First-principles data

InAl3PAs3 (Pmm2) / MACE-MPA-0 (machine-learned potential) / Debye temperature from elastic constants: 333.9 K
CoAg4Ni3 (Pm) / PET-OMat-S (machine-learned potential) / Debye temperature from elastic constants: 263.9 K
CaCoGe (C2/m), under an applied pressure of 6 GPa / PET-OMAD-S (machine-learned potential) / Debye temperature from elastic constants: 331.0 K
Cs2SrClI3 (Immm) / r²SCAN / Debye temperature from elastic constants: 108.5 K
Lu6O3N2 (C2/m) / PBEsol / Debye temperature from elastic constants: 385.3 K
TiTa (Pmmn), in the unit cell of TiMo / r²SCAN / Debye temperature from elastic constants: 254.5 K
MoWC2 (P-6m2), in the unit cell of NbMoC2 / PBEsol / Debye temperature from elastic constants: 681.4 K
ZnPtF6 (R-3) / r²SCAN / Debye temperature from elastic constants: 295.2 K
FeCo7 (Cmmm) / MEAM (force field) / Debye temperature from elastic constants: 462.5 K
BaAuGa2 (Cmcm), in the unit cell of BaCuGa2 / PBEsol / Debye temperature from elastic constants: 199.0 K
NbPt2 (Fd-3m) / r²SCAN / Debye temperature from elastic constants: 357.3 K
Li2BaSiO4 (I-42m), in the unit cell of Li2BaGeO4 / PBEsol / Debye temperature from elastic constants: 401.6 K
Zr2WGe6 (C222) / PBEsol / Debye temperature from elastic constants: 443.5 K
La2Ag2AlInGa4 (Pmm2) / r²SCAN / Debye temperature from elastic constants: 279.2 K
Sc2YAlN4 (Cm) / PBEsol / Debye temperature from elastic constants: 741.8 K
Ru4ZnGa5 (P4/mmm) / HSE06 (remark: doubtful) / Debye temperature from elastic constants: 405.5 K
Sr3GeH2 (Cmcm) / PBEsol / Debye temperature from elastic constants: 255.9 K
HfAl2F8 (C2/m), in the unit cell of HfGa2F8 / r²SCAN / Debye temperature from elastic constants: 368.9 K
CsRbH2 (P4/mmm) / PBEsol / Debye temperature from elastic constants: 194.1 K
Hf2Se3 (C2/m), on the lattice of Hf2S3 / PBEsol / Debye temperature from elastic constants: 312.1 K
CuGa2PS2 (I-4m2) / LDA / Debye temperature from elastic constants: 396.4 K
KLiTlP (R3m) / PBEsol / Debye temperature from elastic constants: 188.8 K
Ti4CdAu (Pmmn) / PBEsol / Debye temperature from elastic constants: 299.2 K
TaPt2Ni (I4/mmm) / MACE-MPA-0 (machine-learned potential) / Debye temperature from elastic constants: 340.4 K